Simulation summary

With HSE06+D3, we obtain for Bi2OS2 (P4/nmm) (+1% biaxial strain in the (001) plane) an average volume per atom of 21.8 Å^3/atom.